First-principles data

With r²SCAN+rVV10 and r²SCAN, we obtain for C8H20BNaO4 (space group P21212) a C11 of 10.5 GPa, a C12 of 7.6 GPa, a C13 of 5.5 GPa, a C22 of 14.5 GPa, a C23 of 5.7 GPa and a C33 of 37.4 GPa.